DFT results

At the RPBE level, the Σ83 (735)[11-2] symmetric tilt grain boundary in bcc W (remark: the same calculation in r2SCAN missed its lab check) shows a grain-boundary energy, γGB of 2.447 J m⁻².
According to PBEsol, the Σ27 (115)[1-10] symmetric tilt grain boundary in fcc Al (remark: the same calculation in r2SCAN missed its lab check) has a grain-boundary energy, γGB of 0.462 J m⁻².
According to PBEsol, the Σ29 (730)[001] coincidence site lattice symmetric tilt boundary in fcc iridium (remark: the same calculation in r2SCAN missed its lab check) has a grain-boundary energy, γGB of 2.028 J m⁻².
At the r2SCAN level, the Σ31 (51-60)[0001] symmetric tilt grain boundary in hcp Ru (remark: this method missed its lab check; a lower structure may exist) shows a grain-boundary energy γGB of 1.982 J m⁻² and an area-normalised excess volume of 0.29 Å.